Calculated properties

GdTc₄Al₈ (space group I4/mmm, no. 139) by PBE+U → average volume per atom 16 A^3/atom